Calculated properties

Dicarbonyl(cyclopentadienyl)(ethyl)ruthenium adsorbed on methylated a-SiO2 (SiOCH model) with 2.8 Si-CH3 and 1.4 OH per nm² (A = 1.45 nm², P = 10 Pa) was studied in transition-state theory on optB88-vdW//r2SCAN+rVV10 (remark: not checked against measurements; one patch of a glass that a learned potential made; the slab may have a lower form), where its log10 θeq of the intact molecule at 250 °C, neglecting reactions equals -5.8.